We ran PBEsol on Ruddlesden–Popper TiNdNaO4 [P4/nmm] and found that its largest on-site spin moment is 2.828 μ_B.
When ordered ZrAuAl0.75Ga0.25 [P-43m] is calculated with LDA (remark: doubtful: it includes the strain energy of another functional's geometry), the excess enthalpy over a mechanical mixture of F-43m ZrAuGa and F-43m ZrAuAl is -0.128 meV atom⁻¹.
We ran r2SCAN+rVV10 on a neutral Nb vacancy in PtNb2S4Se2 [C2/m] (27-atom cell) and found that its average outward displacement of the defect's nearest neighbors is -0.124 Å and its largest displacement magnitude among host-lattice atoms is 1.495 Å.
We ran HSE06 on P substituting for O in spinel GeCu2O4 (1 in 16) (remark: doubtful) and found that its calculated largest spacing between adjacent energy levels near the Fermi level is 1.089 eV and its largest on-site spin moment is 0.754 μ_B.